| Formula | Space group | Case | Method | Remark | Result |
|---|---|---|---|---|---|
| Au8Al | C2/m | (100) surface, 8.8 Å film | GGA-PBEsol | - | surface energy σ 1.17 J/m^2 |
| La$_{2}$Ir$_{4}$GeAs$_{3}$ | No. 115 | Sn substituting for Ge (Sn$_{\mathrm{Ge}}$), 1-in-4 replacement | r²SCAN | - | substitution energy E$_{sub}$ 0.94 eV |
| Rh$_{4}$Cu$_{2}$Ag$_{3}$ | No. 71 | - | SOGGA | - | R(589 nm) 68.09 %; index of refraction at 589 nm 2.624; Im(ñ) at 589 nm 4.445; index of refraction at 193 nm 0.962; Im(ñ) at 193 nm 1.570 |
| (1 0 0)-oriented CsLi$_{2}$Sb surface | No. 59 | 19.1 Å thick layer | r2SCAN-L | - | computed E$_{g}$^dir 1.304 eV |
| vesignieite BaH$_{2}$Cu$_{3}$V$_{2}$O$_{10}$ | No. 12 | S substituting for O (S$_{\mathrm{O}}$) (site 1 of 4), 1-in-20 replacement | r²SCAN | not the ground state; doubtful: two programs disagree under PBEsol | total magnetic moment per cell 6 Bohr magnetons; largest local spin magnetic moment μ$_{spin}$ 0.723 Bohr magnetons |
| PdAu$_{2}$Cu$_{4}$Sn$_{5}$ | No. 156 | neutral Pd on the Sn site (Pd$_{\mathrm{Sn}}$) (site 5 of 5), 36-site supercell | GGA-PBEsol | - | average DOS within approximately ±0.4 eV of the Fermi level 0.410 states/eV per atom |
| LiB$_{6}$C | No. 38 | - | HSE | - | computed max. energy gap near E$_{F}$ 2.101 eV; computed gap between the highest occupied and lowest unoccupied levels 2.101 eV |
| (0 0 1)-oriented BaIn$_{3}$Bi$_{2}$ surface | No. 12 | 7.9 Å thick layer | rev-vdW-DF2 | doubtful | average DOS within approximately ±0.2 eV of the Fermi level 0.383 states/eV per atom |
| In2TeSe | Cm | sheet, 1 layer | HSE06+D3 | - | computed bandgap energy 2.13 eV |
| La$_{3}$B$_{2}$N$_{4}$ | No. 71 | - | r2SCAN+SOC | - | formation energy -1.52 eV/atom |
| WMoSe$_{3}$Te | No. 187 | neutral Se on the W site (Se$_{\mathrm{W}}$), 48-site supercell, all Δμ = 0 relative to the elemental phases | vdW-DF2 | doubtful: it includes the strain energy of another functional's geometry | E$_{f}$ 4.92 eV |
| Ti$_{2}$Mn$_{2}$Co$_{2}$SnGe | No. 115 | - | HSEsol | doubtful: it includes the strain energy of another functional's geometry | enthalpy of mixing ΔH$_{mix}$ from the F$\bar{4}$3m end members TiMnCoGe and TiMnCoSn 21.45 meV/atom |
| Ta$_{7}$Nb$_{5}$ | No. 65 | Ti substituting for Nb (Ti$_{\mathrm{Nb}}$) (site 3 of 3), 1-in-10 replacement | r2SCAN+SOC | doubtful: it includes the strain energy of another functional's geometry | substitution energy E$_{sub}$ 0.16 eV |
| InSbTe$_{2}$ | No. 123 | neutral Sb on the In site (Sb$_{\mathrm{In}}$), 32-site supercell, all Δμ = 0 relative to the elemental phases | r²SCAN | doubtful | E$_{f}$ 1.01 eV |
| Fe12Ga2SiGe | I4/mmm | - | EV93 | - | total magnetic moment per atom 1.45 μB per atom |
| MgYSc$_{4}$ | No. 123 | - | PET-OMat-S (machine-learned potential) | - | frequency of the lowest Γ-point optical mode (negative values denote imaginary frequencies) 77.86 1/cm |
| Cd$_{3}$Zn$_{5}$O$_{8}$ | No. 156 | Ni substituting for Zn (Ni$_{\mathrm{Zn}}$) (site 5 of 5), 1-in-15 replacement | GGA-PBEsol | - | substitution energy E$_{sub}$ 2.35 eV |
| (0 1 0)-oriented Mg$_{2}$PdAu$_{6}$ surface | No. 12 | 5.9 Å thick layer | vdW-DF3-opt1 | - | WF 4.84 eV |
| Be$_{3}$ZnTeS$_{3}$ | No. 160 | - | HSE | - | m$_{e}$* 0.35 mₑ |
| (11$\bar{2}$0)-oriented Mg$_{3}$Au$_{2}$Ag$_{2}$ surface | No. 166 | 9.2 Å thick layer | DFT-LDA | - | WF 4.14 eV |
| PtPdNi$_{2}$Si$_{2}$ | No. 99 | - | HSE | - | average DOS within approximately ±0.4 eV of the Fermi level 0.117 states/eV per atom |
| Ag5AuIn4Sb4 | P-1 | - | r²SCAN | doubtful: the cells may differ in a second way, such as a distortion that only some of them made, so their differences needn't come from the stated change | average DOS within approximately ±0.4 eV of the Fermi level 0.320 states/eV per atom |
| K$_{5}$LiSbAs | No. 160 | - | GGA-PBEsol | doubtful | harmonic mean of the directional hole effective masses 1.316 mₑ |
| Y$_{3}$RhZn$_{2}$ | No. 123 | - | mBEEF | - | average DOS within approximately ±0.4 eV of the Fermi level 0.651 states/eV per atom |
| Pt$_{5}$Se$_{6}$Te$_{4}$ | No. 2 | Br substituting for Se (Br$_{\mathrm{Se}}$) (site 2 of 3), 1-in-12 replacement | PET-OMat-S (machine-learned potential) | doubtful: it includes the strain energy of another functional's geometry | substitution energy E$_{sub}$ 0.42 eV |
| Au$_{7}$Al$_{3}$ | No. 186 | - | HSE | - | average DOS within approximately ±0.4 eV of the Fermi level 0.237 states/eV per atom |
| (1 1 0)-oriented Na$_{2}$AgCl$_{3}$ surface | No. 139 | 11.1 Å thick layer | N12-SX | - | electron affinity (EA) 2.39 eV |
| Cu3Au-type Ni$_{3}$In | - | Sb substituting for In (Sb$_{\mathrm{In}}$), 1-in-8 replacement | HSE | doubtful: the average over energy may be far from the value at the Fermi level itself, and can even change the other way | DOS spin polarization near E$_{F}$ -6.31 % |
| Ti3Fe2Al | P4/mmm | (101) surface, 11.1 Å film | GGA-PBEsol | - | surface energy σ 2.48 J/m^2 |
| nickel tantalate | No. 136 | Fe substituting for Ni (Fe$_{\mathrm{Ni}}$), 1-in-4 replacement | EV93 | - | computed max. energy gap near E$_{F}$ 0.798 eV; computed gap between the highest occupied and lowest unoccupied levels 0.000 eV |
| (0 1 0)-oriented La$_{2}$YRhPd$_{2}$Sn$_{3}$ surface | No. 38 | 6.5 Å thick layer | HSE | - | average DOS within approximately ±0.2 eV of the Fermi level 0.488 states/eV per atom |
| SrPd$_{4}$Bi$_{2}$ | No. 140 | neutral H interstitial defect (H$_{\mathrm{i}}$), 28-site supercell | HSE | - | average DOS within approximately ±0.4 eV of the Fermi level 0.385 states/eV per atom |